Within r²SCAN+rVV10, Si2BAs (101) in No. 122 is found to have a surface energy γ of 1.7 J/m2. UNiAs2 (001) in No. 129 was studied in r2SCAN, where its surface energy γ equals 1.0 J/m2. Within r²SCAN+rVV10, Cu2HgSiS4 (105) in No. 121 is found to have a surface energy γ of 0.6 J/m2. The (110) surface of BeGeSbP in Cc was studied in r2SCAN (remark: may be polar), where its surface energy γ equals 0.9 J/m2. Cu2In2Se3S (11-1) in No. 5 was studied in r²SCAN+rVV10, where its surface energy γ equals 0.6 J/m2. SrZrSe3 (100) in No. 62 was studied in r2SCAN, where its surface energy γ equals 0.4 J/m2. ordered HgSe0.75S0.25 (10-10) in No. 154 was studied in r²SCAN+rVV10, where its surface energy γ equals 0.3 J/m2. Y4BiTe3 (100) in No. 221 was studied in r²SCAN+rVV10, where its surface energy γ equals 0.6 J/m2. Within r2SCAN, SmSc(BO3)2 (10-17) in No. 148 is found to have a surface energy γ of 1.1 J/m2. The (100) surface of InSbS in C2/m was studied in r²SCAN+rVV10, where its surface energy γ equals 0.2 J/m2. Rh4Cu (01-15) in No. 166 was studied in r2SCAN, where its surface energy γ equals 2.1 J/m2. NiTeO3 (100) in No. 62 was studied in r²SCAN+U, where its surface energy γ equals 0.6 J/m2. The (211) surface of KSr3Nb4O12 in Im-3m was studied in r2SCAN, where its surface energy γ equals 1.5 J/m2. Within r²SCAN+rVV10, chalcopyrite MgGeP2 (001) is found to have a surface energy γ of 1.1 J/m2. The (210) surface of Zr4Os2N in Fd-3m was studied in r2SCAN, where its surface energy γ equals 2.4 J/m2. Within r2SCAN, the (111) surface of Heusler Ni2MnSb in Fm-3m is found to have a surface energy γ of 1.3 J/m2. CdSiSb2 (116) in No. 122 was studied in r²SCAN+rVV10, where its surface energy γ equals 0.7 J/m2. Cu2ZnSiSe2S2 (210) in No. 5 was studied in r²SCAN+rVV10, where its surface energy γ equals 0.7 J/m2. CaLaAgF6 (11-20) in No. 143 was studied in r2SCAN, where its surface energy γ equals 0.7 J/m2. Within r2SCAN, the (213) surface of BaRuO4 in I41/a is found to have a surface energy γ of 0.5 J/m2. The (112) surface of Ba3Ti3O8 in C2/m was studied in r2SCAN, where its surface energy γ equals 0.9 J/m2. Within r2SCAN, Li2GeS3 (310) in No. 36 is found to have a surface energy γ of 0.4 J/m2. Within r2SCAN, CaCu3Ga2 (11-21) in No. 191 is found to have a surface energy γ of 1.0 J/m2. Within PBEsol, NiAs-type TiS (10-12) is found to have a surface energy γ of 1.4 J/m2.